Computed values

PBEsol gives the band of the O-H stretch of weakly hydrogen-bonded OH bonded to Si (the lower in wavenumber of 2 such; 3 modes per cell) at the reacting site before the step O-SiMe3* + AlCl3 → O-AlCl2* + SiMe3Cl (earlier: SiMe3(NMe2) binds at O-H and loses NMe2 as HNMe2) on α-cristobalite SiO$_{2}$(101) with a single-silanol density of 4.9 nm⁻² (slab model with a cell area of 1.6 nm²) (remark: not checked against measurements; rough, from few k-points) an in-plane IR intensity per cell (x + y) of 1600 km/mol.